Computed values

According to BEEF-vdW, trigonal tantalum titanium vanadium carbide Ta2Ti3VC3 in P3m1 has an average DOS within approximately ±0.2 eV of the Fermi level of 0.820 states/eV per atom.